SnCl2 (P4/nmm, no. 129)
functional: HSE06+D3
calculated band-gap energy: 3.62 eV
measured: SnCl2 (Pnma): band gap = 3.9 eV

Y2ScNi2 (R-3)
functional: r²SCAN
calculated band-gap energy: 0.00 eV

VZrSe (I4/mmm, no. 139)
functional: r2SCAN+rVV10
calculated band-gap energy: 0.00 eV

rhombohedral NaAsF6
functional: DD-r2SCANH with spin-orbit coupling
calculated band-gap energy: 13.05 eV

HfGeS4 (C2/m, no. 12)
functional: HSE06
calculated band-gap energy: 2.02 eV

Rb2Na3AlO4 (C2)
functional: HSE06
calculated band-gap energy: 4.07 eV

CdPbTeO6 (P-31c, no. 163)
functional: HSE06
calculated band-gap energy: 2.21 eV

YOBr (P4/nmm, no. 129)
functional: DD-r2SCANH with spin-orbit coupling
calculated band-gap energy: 6.70 eV